DFT results

tetragonal HfO2, vanadium substituting for hafnium
functional: DD-RSH-CAM
remark: this charge state isn't settled
r_min(V–O), charge state q = +1: 1.72 Å
distance of the V atom from the lattice site, charge +1: 0.00 Å
r_min(V–O), charge state q = 0: 1.81 Å
distance of the V atom from the lattice site, charge 0: 0.04 Å
r_min(V–O), charge state q = -1: 1.98 Å
distance of the V atom from the lattice site, charge -1: 0.02 Å